Q: What does HSE give for a neutral Pd-site vacancy (site 2 of 4) in Pd7Cu4In (space group P-1) (supercell size: 24 atoms, reference: pure elements) (remark: doubtful: it includes the strain energy of another functional's geometry)?
A: The formation energy is 1.32 eV.

Q: What does DFT-LDA give for a neutral Ni vacancy (site 2 of 2) in CoNi3Si8 (space group Cmmm) (24-atom cell, from the pure elements) (remark: doubtful: it includes the strain energy of another functional's geometry)?
A: The formation energy is 2.64 eV.